According to PBEsol, orthorhombic MnFe$_{8}$Pt (Cmmm) has a calculated VBM–CBM gap of 0.00 eV.
According to HSE06, rhombohedral AlB$_{4}$NSb$_{4}$ (R3m) (at 5 GPa) has a calculated VBM–CBM gap of 0.00 eV.
At the AM05 level, hexagonal SnGe (P6$_{3}$/mmc) shows a calculated VBM–CBM gap of 0.00 eV.
According to TPSSh, orthorhombic Ag$_{2}$GeS$_{2}$Te (Cmc2$_{1}$) (on the lattice of Ag2SnS2Te) has a calculated VBM–CBM gap of 1.16 eV.
At the HSE06 level, TaCo2Al5 (I4/mmm) (at 1.5 GPa) shows a calculated VBM–CBM gap of 0.00 eV.
At the PBEsol level, Sr3TiFe2O9 (P4/mmm) (-0.8% uniaxial strain along [110]) shows a calculated VBM–CBM gap of 0.00 eV.
According to HSE06, Sr2CaIrO6 (P21/c) (remark: not the ground state) has a calculated VBM–CBM gap of 1.54 eV.
According to PBEsol, PAt3 (R-3) has a calculated VBM–CBM gap of 1.28 eV.